Calculated properties

4H-SiC, (Be_{Si}–S_{C}) defect complex, 4H polytype, charge +1, spin 1/2, on the hexagonal site of Si and the quasi-cubic site of C, about C1 symmetry, nucleus: Be with 2 C at 1.77 Å and 1 S at 2.09 Å, part of the defect, 2.08 Å from the atom with the most spin by DD-PBE0 on HSE06 geometries => isotropic ⁹Be HFCC a_iso 2.37 MHz, ⁹Be anisotropic hyperfine parameter b (A∥ = a + 2b) -1.74 MHz, beryllium-9 nuclear quadrupole coupling constant (NQCC) -1.61 MHz, spin density integrated over the atom's Voronoi cell 0.059 electrons